Calculations on the Ge2 Ni1 Pd1 (1 1 0) surface in Pmm2, No. 25 (d_slab = 4.8 Å) with r2SCAN (remark: doubtful: it includes the strain energy of another functional's geometry) yield a surface energy per unit area of 0.76 J m⁻².

Calculations on the ordered Mg0.25Cd0.25Zn0.5O (11-20) surface in P3m1, No. 156 (d_slab = 6.6 Å) with PBEsol yield a surface energy per unit area of 0.94 J m⁻².

With WC, we obtain for the rock-salt LiCl (1 1 0) surface (d_slab = 9.0 Å) (remark: doubtful: it includes the strain energy of another functional's geometry) a surface energy per unit area of 0.37 J m⁻².

Calculations on the hexagonal VSi2 (0001) surface (d_slab = 10.6 Å) with PET-OMat-S (machine-learned potential) yield a surface energy per unit area of 1.98 J m⁻².